{"compound": "HfNbAg intermetallic", "system": "(100) surface slab, slab thickness of about 8 Å", "method": "MGGAC", "E_vac − EF [eV]": 3.7}
{"compound": "MnRu4FeGa2", "space_group": "P4/mmm", "system": "Zn substituting for Ga (site 1 of 2), 1 in 8", "method": "r2SCAN", "substitutional energy [eV]": 1.0}
{"compound": "Hg2SiS4", "space_group": "I-42m", "system": "(101) surface, 5.0 Å film", "method": "HSE06", "γ_surf [J/m2]": 0.1}
{"compound": "BeAg2SiSe4", "space_group": "I-4", "method": "LAK", "CBM effective mass [m0]": 0.19}
{"compound": "orthorhombic Cu2NiO3 (copper nickel oxide)", "space_group": "Pmmn, orthorhombic", "system": "(010) surface plane, 9.3 Å thick film", "method": "PBEsol", "remark": "not the ground state; doubtful", "net spin moment [μB/atom]": 0.2}
{"compound": "Mg6VCrO8", "space_group": "P4/mmm", "method": "r²SCAN+rVV10", "density of states within about 0.4 eV of the Fermi energy [states/eV per atom]": 0.063, "spin polarisation in the vicinity of the Fermi level [%]": 98.25, "largest local magnetic moment (spin contribution) [Bohr magnetons]": 3.364}
{"compound": "CrSi2-type TaGe2", "system": "Na substitutional on Ta, Na doping level: 16.7%", "method": "r2SCAN", "density of states within about 0.4 eV of the Fermi energy [states/eV per atom]": 0.322}
{"compound": "cubic Ba4SrSn3O12 (barium strontium tin oxide)", "space_group": "Im-3m, cubic", "system": "neutral interstitial Sn, pure-element reservoirs, 40-atom supercell", "method": "HSE06", "remark": "doubtful: it includes the strain energy of another functional's geometry", "defect formation energy [eV]": -5.1}
{"compound": "tetragonal Zr2Rh2Au intermetallic", "space_group": "P4/mbm, tetragonal", "system": "(100) surface plane, 11.0 Å thick film", "method": "HISS", "calculated energy gap [eV]": 0.0}
{"compound": "orthorhombic Ni2LaSbN", "space_group": "Cmcm, orthorhombic", "method": "r²SCAN+rVV10", "density of states within about 0.2 eV of the Fermi energy [states/eV per atom]": 0.633}
{"compound": "orthorhombic BaCu2Ga5 intermetallic", "space_group": "Immm, orthorhombic", "system": "(010) surface plane, 10.6 Å thick film", "method": "r2SCAN", "E_vac − EF [eV]": 4.0}
{"compound": "Cs5AuAs2", "space_group": "R-3m", "system": "(11-20) surface, 15.3 Å film", "method": "r2SCAN", "calculated lowest direct band-gap energy E_dir [eV]": 0.454}
{"compound": "trigonal MnS2O6F2", "space_group": "P-3, trigonal", "system": "two-dimensional structure, number of layers: 3", "method": "HISS", "electron affinity χ [eV]": 1.4}
{"compound": "hexagonal RuIr3 intermetallic", "space_group": "P6_3/mmc, hexagonal", "method": "r2SCAN", "mean atomic volume [Å³/atom]": 14}
{"compound": "trigonal SnTe (tin telluride)", "space_group": "P-3m1, trigonal", "system": "neutral F in an interstitial position, tellurium-rich, 36 atoms/cell", "method": "PET-MAD-S 1.6 (machine-learned potential)", "defect formation energy [eV]": -2.5}
{"compound": "orthorhombic ZrNbTaAu2 intermetallic", "space_group": "Cmcm, orthorhombic", "method": "r2SCAN", "E_form [eV atom⁻¹]": -0.3}